Within ωB97M-V/C-PCM//B3LYP-D4, the aqueous cleavage of the Si-N bond of Si(SiH3)2(NH2)-NHSiH3 (a cluster model of silicon-rich nitride) by H3PO4 (3 further explicit waters, etchant at 1 mol/L, associative path) (remark: this method missed its lab check; no saddle was found, so a constrained structure stands in for it) is found to have a Gibbs energy of the first transition state relative to the separated reactants (Si-O forms, 25 °C) of 27.7 kJ/mol and a Gibbs energy of the third transition state relative to the separated reactants (Si-N breaks, 25 °C) of -6.8 kJ/mol.

Within PBE0-D3(BJ)/SMD//B3LYP-D4, the aqueous cleavage of the Si-Si bond of SiF3-Si(SiH3)2GeH3 (a cluster model of SiGe) by OH⁻ (3 further explicit waters, etchant at 1 mol/L, associative path) (remark: this method missed its lab check; no saddle was found, so a constrained structure stands in for it) is found to have a Gibbs energy of the first transition state relative to the separated reactants (Si-O forms and H transfer, 25 °C) of 41.8 kJ/mol.

Within r2SCAN-D4/SMD//B3LYP-D4, the oxidation of SiF₃-H at its Si-H bond by NH₃-containing aqueous H₂O₂ (+3 explicit H2O, [preassociated etchant] = 1 M, stepwise oxidation) (remark: this method missed its lab check; no saddle was found, so a constrained structure stands in for it) is found to have a Gibbs energy of the first transition state relative to the separated reactants (Si-O forms and H transfer, 25 °C) of 30.8 kJ/mol.

the aqueous cleavage of the Ge-Ge bond of Ge(OH)-Ge at a corner of a ten-atom cage cut from germanium and capped with H, as on a (111) face (a cluster model of germanium) by F⁻ (3 further explicit waters, etchant at 1 mol/L, direct path with no adduct) was studied in PBE0-D3(BJ)/SMD//B3LYP-D4 (remark: this method missed its lab check; no saddle was found, so a constrained structure stands in for it), where its Gibbs energy of the first transition state relative to the separated reactants (Ge-F forms and Ge-Ge breaks, 25 °C) equals 120.0 kJ/mol.

Within LC-ωPBE-D3(BJ)/SMD//B3LYP-D4, the aqueous oxidation of the Ge-Si bond of GeH2(SiH3)-SiH3 (a cluster model of SiGe) by H2O2 (4 further explicit waters, etchant at 1 mol/L, multistep oxidation) (remark: this method missed its lab check; no saddle was found, so a constrained structure stands in for it) is found to have a Gibbs energy of the first transition state relative to the separated reactants (Si-O forms, 25 °C) of 106.2 kJ/mol.

Within r2SCAN-D4/SMD//B3LYP-D4, aqueous silicon–hydrogen bond oxidation in the Si(SiH₃)₂(OH)–H cluster model of Si with H₂O₂ as the oxidizer (3 additional explicit water molecules, 1 M etchant, stepwise oxidation) (remark: this method missed its lab check; in ωB97M-V/SMD it lies below a neighboring minimum, so is no barrier from that side) is found to have a Gibbs energy of the first transition state relative to the separated reactants (Si-O forms and H transfer, 25 °C) of 55.0 kJ/mol.

Zr(OH)₃-OZr(OH)₃ + NH₂OH(aq) (Zr–O cleavage, attack via the etchant's O, ZrO₂ cluster model) (3 additional explicit H₂O, etchant at 1 mol L⁻¹, path starting with binding of the new group at the metal center) was studied in LC-ωPBE-D3(BJ)/SMD//B3LYP-D4 (remark: this method missed its lab check; in ωB97M-V/SMD it lies below a neighboring minimum, so is no barrier from that side; includes the metal's uptake of water; the metal may hold too few waters; forms with a further bridge, which can be much lower, were left out), where its Gibbs energy of the first transition state relative to the separated reactants (Zr-O forms and H transfer, 25 °C) equals -51.0 kJ/mol.

Within ωB97M-V/SMD//B3LYP-D4, the aqueous HCl etch reaction that breaks the Al-O bond of [Al(OH)₃-OSi(OH)₃]⁻ (Al-silicate model cluster) (microsolvated by 3 additional H2O, c(preassociated etchant) = 1 mol/L, entering ligand first adds to the metal center) (remark: this method missed its lab check; includes the metal's uptake of water; the metal may hold too few waters; forms with a further bridge, which can be much lower, were left out) is found to have a Gibbs energy of the first transition state relative to the separated reactants (Al-Cl forms and H transfer, 25 °C) of 13.7 kJ/mol.

SiH(OH)₂-SiH₃ + CH3CO3H + HF in water, oxidation at the Si-Si bond (cluster model of silicon) (+3 explicit H2O, [preassociated etchant] = 1 M, stepwise oxidation) was studied in LC-ωPBE-D3(BJ)/SMD//B3LYP-D4 (remark: this method missed its lab check; in ωB97M-V/SMD it lies below a neighboring minimum, so is no barrier from that side), where its Gibbs energy of the first transition state relative to the separated reactants (Si-O forms and H transfer, 25 °C) equals 62.8 kJ/mol and its Gibbs energy of the second transition state relative to the separated reactants (H transfer, 25 °C) equals 59.0 kJ/mol.

Within PBE0-D3(BJ)/SMD//B3LYP-D4, the wet-etch step in which aqueous OH⁻ cleaves the SiC or SiCO model cluster SiF₃-CH₂CH₂SiH₃ at the Si-C bond (plus 3 explicit H2O, etchant conc. 1 M, proceeding associatively) (remark: this method missed its lab check; no saddle was found, so a constrained structure stands in for it) is found to have a Gibbs energy of the first transition state relative to the separated reactants (Si-O forms and H transfer, 25 °C) of 38.1 kJ/mol.

the aqueous cleavage of the Si-H bond of Si(SiH3)F2-H (a cluster model of silicon) by acid hydrolysis with H3O⁺ (3 further explicit waters, etchant at 1 mol/L, associative path) was studied in LC-ωPBE-D3(BJ)/SMD//B3LYP-D4 (remark: this method missed its lab check; no saddle was found, so a constrained structure stands in for it; probably too high, as the hydronium must stay beside the bond), where its Gibbs energy of the first transition state relative to the separated reactants (Si-O forms, 25 °C) equals 54.7 kJ/mol.

Within r2SCAN-D4/SMD//B3LYP-D4, the HF-induced splitting of the Si–N bond in a water-solvated silicon nitride cluster (SiF₃-N(SiH₃)₂) (plus 4 explicit H2O, etchant conc. 1 M, proceeding associatively) (remark: this method missed its lab check; in ωB97M-V/SMD it lies below a neighboring minimum, so is no barrier from that side) is found to have a Gibbs energy of the first transition state relative to the separated reactants (Si-F forms and H transfer, 25 °C) of 27.6 kJ/mol.

the aqueous cleavage of the Si-Si bond of SiF2-Si on an edge of a ten-atom cage cut from silicon and capped with H, as on a (100) face (a cluster model of silicon) by acid hydrolysis with H3O⁺ (plus 3 explicit H2O, etchant conc. 1 M, proceeding associatively) was studied in ωB97M-V/C-PCM//B3LYP-D4 (remark: this method missed its lab check; no saddle was found, so a constrained structure stands in for it; probably too high, as the hydronium must stay beside the bond), where its Gibbs energy of the first transition state relative to the separated reactants (Si-O forms, 25 °C) equals 87.6 kJ/mol and its Gibbs energy of the third transition state relative to the separated reactants (Si-Si breaks, 25 °C) equals 164.9 kJ/mol.

the hydrolytic cleavage in water of the silicon–chlorine bond on a halogen-etched silicon surface modeled as a Si(SiH₃)₃–Cl cluster (associative reaction in pure water with 2 more waters included explicitly) was studied in LC-ωPBE-D3(BJ)/SMD//B3LYP-D4 (remark: this method missed its lab check; no saddle was found, so a constrained structure stands in for it), where its Gibbs energy of the first transition state relative to the separated reactants (Si-O forms, 25 °C) equals 25.3 kJ/mol.

hydrolysis of the Ge–Si bond in the SiGe cluster model Ge(SiH₃)(OH)F-SiH₃ by H2O in aqueous solution (associative reaction in pure water with 3 more waters included explicitly) was studied in ωB97M-V/C-PCM//B3LYP-D4 (remark: this method missed its lab check; in ωB97M-V/SMD it lies below a neighboring minimum, so is no barrier from that side), where its Gibbs energy of the first transition state relative to the separated reactants (Ge-O forms and 2 H transfers, 25 °C) equals 65.9 kJ/mol and its Gibbs energy of the third transition state relative to the separated reactants (2 H transfers, 25 °C) equals 158.8 kJ/mol.

Within r2SCAN-D4/SMD//B3LYP-D4, Si-Si cleavage by OH⁻(aq) in SiGe modeled as the SiF₃-Si(GeH₃)₃ cluster (plus 3 explicit H2O, etchant conc. 1 M, proceeding associatively) (remark: this method missed its lab check) is found to have a Gibbs energy of the first transition state relative to the separated reactants (Si-O forms and 2 H transfers, 25 °C) of 34.3 kJ/mol, a Gibbs energy of the first intermediate relative to the separated reactants (adduct, 25 °C) of -66.5 kJ/mol, a Gibbs energy of the second transition state relative to the separated reactants (Si-O forms, 25 °C) of -29.8 kJ/mol, a Gibbs energy of the second intermediate relative to the separated reactants (adduct, 25 °C) of -32.6 kJ/mol, a Gibbs energy of the third transition state relative to the separated reactants (Si-Si breaks, 25 °C) of -14.5 kJ/mol and a Gibbs energy of the third intermediate relative to the separated reactants (with the bond broken and a new group on the center, 25 °C) of -43.9 kJ/mol.

Within ωB97M-V/C-PCM//B3LYP-D4, the aqueous cleavage of the Si-H bond of Si(SiH3)3-H (a cluster model of silicon) by HF (6 further explicit waters, etchant at 1 mol/L, associative path) (remark: this method missed its lab check; in ωB97M-V/SMD it lies below a neighboring minimum, so is no barrier from that side) is found to have a Gibbs energy of the first transition state relative to the separated reactants (Si-F forms and 2 H transfers, 25 °C) of 85.7 kJ/mol.

aqueous-phase B–O bond breaking in the BF₂-OSi(OH)₃ borosilicate-glass cluster model by HF and H₃PO₄ (3 additional explicit water molecules, 1 M preassociated etchant, associative pathway) was studied in r2SCAN-D4/SMD//B3LYP-D4 (remark: this method missed its lab check; in ωB97M-V/SMD it lies below a neighboring minimum, so is no barrier from that side), where its Gibbs energy of the first transition state relative to the separated reactants (B-F forms and 2 H transfers, 25 °C) equals 7.6 kJ/mol and its Gibbs energy of the second transition state relative to the separated reactants (H transfer, 25 °C) equals -39.1 kJ/mol.

Within LC-ωPBE-D3(BJ)/SMD//B3LYP-D4, the aqueous cleavage of the Si-N bond of SiF3-NHSi(CH3)3 (a cluster model of SiCN) by H3PO4 (3 further explicit waters, etchant at 1 mol/L, associative path) (remark: this method missed its lab check; in ωB97M-V/SMD it lies below a neighboring minimum, so is no barrier from that side) is found to have a Gibbs energy of the first transition state relative to the separated reactants (Si-O forms, 25 °C) of 33.3 kJ/mol and a Gibbs energy of the fourth transition state relative to the separated reactants (H transfer, 25 °C) of -42.3 kJ/mol.

the aqueous cleavage of the Si-O bond of SiF3-OSiH3 (a cluster model of SiO2) by F⁻ (6 further explicit waters, etchant at 1 mol/L, associative path) was studied in LC-ωPBE-D3(BJ)/SMD//B3LYP-D4 (remark: this method missed its lab check; no saddle was found, so a constrained structure stands in for it), where its Gibbs energy of the first transition state relative to the separated reactants (Si-F forms, 25 °C) equals 17.8 kJ/mol.

the aqueous oxidation of the Ge-H bond of Ge(GeH3)F2-H (a cluster model of germanium) by peracetic acid (3 further explicit waters, etchant at 1 mol/L, multistep oxidation) was studied in PBE0-D3(BJ)/SMD//B3LYP-D4 (remark: this method missed its lab check; in ωB97M-V/SMD it lies below a neighboring minimum, so is no barrier from that side), where its Gibbs energy of the first transition state relative to the separated reactants (Ge-O forms and H transfer, 25 °C) equals 33.0 kJ/mol.